Simulation summary

With r2SCAN meta-GGA, we obtain for Sc2Ir [Fd-3m, no. 227] an elastic stiffness C11 of 141 GPa, an elastic stiffness C12 of 114 GPa and an elastic stiffness C44 of 45.7 GPa. With r2SCAN meta-GGA, we obtain for Ti2AlSn [P4/mmm, no. 123] an average volume per atom of 17.5 A^3/atom. Calculations on In2Sn2Bi [I4/mmm, no. 139] with r2SCAN+rVV10 yield an average volume per atom of 27.5 A^3/atom. With r2SCAN meta-GGA, we obtain for Ba4HfN4 [P-1, no. 2] an elastic stiffness C44 of 21.5 GPa, an elastic stiffness C55 of 23.6 GPa, an elastic stiffness C66 of 23.1 GPa, an elastic stiffness C14 of -7.2 GPa, an elastic stiffness C15 of 10.8 GPa and an elastic stiffness C16 of -9.0 GPa. With r2SCAN+rVV10 shifted to the HSE06 gap, we obtain for C7H7N3O [P21/c] a direct absorption onset at α = 1 μm⁻¹ of 4.29 eV, a calculated absorption onset energy minus bandgap of 0.16 eV, a direct absorption onset at α = 10 μm⁻¹ of 4.46 eV, an absorption coefficient at 589 nm from direct transitions of 0.00 per μm and a maximum theoretical PV efficiency for a 0.5-micrometer-thick absorber (direct absorption only) of 0.0 %. Calculations on RbTlPdCl4 [Pmmm] with r2SCAN+rVV10 yield a minimum palladium–chlorine bond distance d_min of 2.32 Å, a minimum thallium–chlorine bond distance d_min of 3.27 Å and a minimum rubidium–chlorine bond distance d_min of 3.31 Å. With r2SCAN meta-GGA, we obtain for Ru2Rh3Pt [Cmcm, no. 63] an E_form of 0.01 eV per atom. With r2SCAN meta-GGA, we obtain for Sr8Ni [Fm-3m, no. 225] an incompressibility of 13 GPa.